First-principles data

compound	symmetry	case	theory	remark	surface energy γ [J/m²]
Cu3Si	Pm-3m	(311) surface, 9.7 Å film	PBEsol	-	1.6
(100) Ni3Rh surface	Pmmn	t_film = 8.2 Å	r2SCAN+rVV10	doubtful: it includes the strain energy of another functional's geometry	2.4
(110) PtV2 surface	I4/mmm	t_film = 9.3 Å	MEAM (force field)	-	2.7
Ta4AuSiC2	P-6m2	(11-20) surface, 4.8 Å film	r2SCAN	-	2.5
(100) FeYGe surface	I4/mmm	t_film = 8.0 Å	LDA	doubtful: it includes the strain energy of another functional's geometry	1.9
(11-20) Rh2Ir7 surface	P-31m	t_film = 7.0 Å	HSE06	doubtful: it includes the strain energy of another functional's geometry	3.1
(001) InMg2Ba6 surface	Fmmm	t_film = 9.1 Å	vdW-DF	doubtful: it includes the strain energy of another functional's geometry	0.5
(11-20) RhLa2As2 surface	P6_3/mmc	t_film = 6.4 Å	HSE06	doubtful: it includes the strain energy of another functional's geometry	1.2